LDA run on AlAuHf2 (I4/mmm) finished: calculated Eg = 0.00 eV
HSE06 run on SnInPt2Ba2Ge4 (P4mm), SL with (m, n) = (2, 2) finished: density of states within about 0.4 eV of the Fermi energy = 0.298 states/eV per atom
r2SCAN run on InAgSeS (Pc), SL with (m, n) = (2, 2) finished: mass density = 5.243 g/cm3, average nearest-neighbor distance ⟨dNN⟩ = 2.499 Å, a = 7.256 Å, unit-cell edge length b = 8.462 Å, unit-cell parameter c = 7.317 Å, cell angle beta (conventional cell) = 109.8 deg
PBEsol run on In2ZnGeAs2P2 (P-421m), SL with (m, n) = (2, 2) finished: mean atomic volume = 23.8 Å3/atom
HSE06 run on InZr2Mg (P4/mmm) finished: calculated Eg = 0.00 eV
r2SCAN run on Mg2Ag3Hg (P-3m1) finished: mass density = 8.671 g/cm3, average nearest-neighbor distance ⟨dNN⟩ = 2.827 Å, a = 4.676 Å, unit-cell parameter c = 5.792 Å, mean nearest-neighbour (NN) distance of mercury for a coordination number of 8 = 2.915 Å
GLLB-SC run on Mg4S2SeTe (P-4m2) finished: average electron effective mass = 0.31 m0
PBEsol run on CoVSiGe (P21/m), SL with (m, n) = (2, 2) finished: ΔHf = -0.37 eV/atom